DFT results

1. In5P3As2 (space group Imm2): DFT-PBEsol heat of formation -0.20 eV/atom
2. Y3Sc2InN6 (space group P4/mmm): HSE12 lowest zone-center optical phonon frequency (negative if imaginary) 85.07 cm-1
3. magnesium metastannate (space group C2/m): DFT-PBEsol lowest zone-center optical phonon frequency (negative if imaginary) 84.53 cm-1, average high-frequency dielectric constant 3.884, polarization-averaged long-wavelength refractive index 1.971
4. In3GaAlSb5 (space group Imm2): DFT-r2SCAN mean atomic volume 32.7 Å^3/atom
5. YNb2Al4 (space group I4/mmm): mBEEF mean atomic volume 18.3 Å^3/atom
6. RbLiPtF6 (space group P312): DFT-HSE06 lowest zone-center optical phonon frequency (negative if imaginary) 59.01 cm-1
7. spinel nickel germanate, +2% biaxial strain in the (001) plane, other dimensions held: optB86b-vdW net spin moment 0.57 μB/atom
8. MgCd4S5 (space group R3m), -1.2% biaxial strain in the (11-20) plane: DFT-HSE06 (remark: without LO-TO splitting) ω_max(Γ) 378 cm-1
9. SnGeO4 (space group Pmn21): r2SCAN+rVV10 theoretical minimum vertical band gap 1.811 eV
10. Ag2CdGeTe2Se2 (space group C2), -0.75% biaxial strain in the (100) plane: HSE12 theoretical band gap 1.01 eV
11. Sc2InAlN4 (space group P3m1), at 12 GPa: DFT-PBEsol mean atomic volume 12.0 Å^3/atom
12. CsZnTlH4 (space group I4mm): PET-MAD-S 1.6 (machine-learned potential) mean atomic volume 16.7 Å^3/atom